| crystal | case | functional | remark | quadrupole coupling eQVzz/h of ⁶⁹Ga [MHz] | net spin on the atom (in its Voronoi cell) [electrons] |
|---|---|---|---|---|---|
| wurtzite gallium mononitride | arsenic–iron complex (As(N)–Fe(Ga)), charge +2, spin 5/2, about Cs symmetry, nucleus: Ga with 3 N at 1.89 to 1.90 Å and 1 As at 2.42 Å, 4.0 Å from the atom with the most spin, mean of 2 alike | PBEsol on HSE06 geometries | a state with opposed spins is lower; not HSE06's ground state; not a gapped ground state in this method | 41.2 | 0.034 |
| monoclinic gallium sesquioxide | rhenium replacing gallium (Re(Ga)), charge +2, spin 1, on the Ga site with 6 O at a mean 2.00 Å, about C1 symmetry, nucleus: Ga with 4 O at 1.81 to 1.90 Å, 3.42 Å from the atom with the most spin | PBEsol on HSE06 geometries | - | 29.7 | 0.007 |